Computed values

r²SCAN-D4//PBE0-D3(BJ) run on gas-phase reaction ZrF4(OH2) → ZrF4 + H2O (remark: not checked against measurements) finished: BDE at 298 K = 68.6 kJ mol⁻¹
ωB97M(2)//PBE0-D3(BJ) run on gas-phase reaction Ta(NtBu)Me3 → Ta(NtBu)Me2 + Me finished: BDE at 298 K = 343.2 kJ mol⁻¹
PBE0-D3(BJ) run on gas-phase reaction GeH3Cl → GeH2Cl + H finished: BDE at 298 K = 333.5 kJ mol⁻¹, reaction entropy at a temperature of 298 K and a pressure of 1 bar = 126 J/(mol K)
PBE0-D3(BJ) run on gas-phase reaction GaMe2F → GaMe2 + F (remark: not checked against measurements) finished: BDE at 298 K = 551.0 kJ mol⁻¹, reaction entropy at a temperature of 298 K and a pressure of 1 bar = 133 J/(mol K)
r²SCAN-D4//PBE0-D3(BJ) run on gas-phase reaction MnCp(CO)2(py) → MnCp(CO)2 + pyridine, py: pyridine (remark: this method missed its lab check; a ground state's spin is unsure) finished: BDE at 298 K = 145.3 kJ mol⁻¹
r²SCAN-D4//PBE0-D3(BJ) run on gas-phase reaction GaCl2(dmp) → GaCl2 + dmp, dmp: 3-dimethylaminopropyl (remark: not checked against measurements) finished: BDE at 298 K = 380.6 kJ mol⁻¹
ωB97M-V//PBE0-D3(BJ) run on gas-phase reaction Sn(allyl)Cl3 → SnCl3 + allyl (remark: not checked against measurements) finished: BDE at 298 K = 216.5 kJ mol⁻¹, Gibbs free energy change of the reaction at 298 K and 1 bar = 168 kJ mol⁻¹, Gibbs free energy change of the reaction at 500 K and 1 bar = 133 kJ mol⁻¹, Gibbs free energy change of the reaction at 700 K and 1 bar = 97 kJ mol⁻¹
r²SCAN-D4//PBE0-D3(BJ) run on gas-phase reaction Hf(CF3)(NMe2)3 → Hf(NMe2)3 + CF3 (remark: not checked against measurements) finished: BDE at 298 K = 333.6 kJ mol⁻¹
ωB97M(2)//PBE0-D3(BJ) run on gas-phase reaction ZnH(iBu) → ZnH + iBu (remark: the same calculation in ωB97M-V missed its lab check) finished: BDE at 298 K = 299.3 kJ mol⁻¹
ωB97M(2)//PBE0-D3(BJ) run on gas-phase reaction Ba(iPrCp)2 → Ba(iPrCp) + iPrCp (remark: not checked against measurements) finished: BDE at 298 K = 374.2 kJ mol⁻¹
ωB97M-V//PBE0-D3(BJ) run on gas-phase reaction WCl5(NH3) → WCl5 + NH3 (remark: this method missed its lab check; spin-orbit coupling is treated only roughly) finished: BDE at 298 K = 115.1 kJ mol⁻¹, Gibbs free energy change of the reaction at 298 K and 1 bar = 75 kJ mol⁻¹, Gibbs free energy change of the reaction at 500 K and 1 bar = 48 kJ mol⁻¹, Gibbs free energy change of the reaction at 700 K and 1 bar = 22 kJ mol⁻¹
CCSD(T)//PBE0-D3(BJ) run on gas-phase reaction BH2(iBu) → BH2 + iBu (remark: not checked against measurements) finished: BDE at 298 K = 426.9 kJ mol⁻¹
ωB97M-V//PBE0-D3(BJ) run on the gas-phase reaction ReCp(CO)2(OH2) → ReCp(CO)(OH2) + CO (remark: not checked against measurements) finished: BDE at 298 K = 248.9 kJ mol⁻¹, Gibbs free energy change of the reaction at 298 K and 1 bar = 199 kJ mol⁻¹, Gibbs free energy change of the reaction at 500 K and 1 bar = 165 kJ mol⁻¹, Gibbs free energy change of the reaction at 700 K and 1 bar = 131 kJ mol⁻¹
ωB97M-V//PBE0-D3(BJ) run on gas-phase reaction BH2(OEt) → BH(OEt) + H (remark: not checked against measurements) finished: BDE at 298 K = 439.3 kJ mol⁻¹, Gibbs free energy change of the reaction at 298 K and 1 bar = 404 kJ mol⁻¹, Gibbs free energy change of the reaction at 500 K and 1 bar = 379 kJ mol⁻¹, Gibbs free energy change of the reaction at 700 K and 1 bar = 353 kJ mol⁻¹
CCSD(T)//PBE0-D3(BJ) run on the gas-phase reaction Mg(tBu)2 → Mg(tBu) + tBu (remark: not checked against measurements) finished: BDE at 298 K = 198.2 kJ mol⁻¹
CCSD(T)//PBE0-D3(BJ) run on the gas-phase reaction VO(OH)3 → VO(OH)2 + OH (remark: not checked against measurements) finished: BDE at 298 K = 401.4 kJ mol⁻¹